## trigonal Ag₂BiGaO₄ (space group P-3m1)
DFT-LDA results
ΔHf: -1.1 eV per atom

## cubic AuCuIn (space group F-43m), on the lattice of AuAgIn
DFT (PBEsol) results
calculated bandgap energy: 0.0 eV